Calculated properties

crystal  case  method  result
alpha-aluminum(III) oxide  Si(Al)–V(Al) center, charge 0, spin 1, about C1 symmetry, nucleus: Al with 6 O at 1.84 to 1.99 Å, 1.87 Å from the atom with the most spin, mean of 2 alike  DFT-HSE06  quadrupole coupling eQVzz/h of ²⁷Al -1.86 MHz; field-gradient asymmetry η 0.36; net spin on the atom (in its Voronoi cell) -0.004 electrons; net s spin on the atom (in its PAW sphere) -0.002 electrons; net p spin on the atom (in its PAW sphere) -0.004 electrons
wurtzite aluminium nitride  Cl(N) center, charge -1, spin 1/2, about Cs symmetry, nucleus: Al with 3 N at 1.89 to 1.99 Å and 1 Cl at 2.31 Å, with the most spin  r²SCAN on HSE06 geometries  quadrupole coupling eQVzz/h of ²⁷Al 6.34 MHz; net spin on the atom (in its Voronoi cell) 0.259 electrons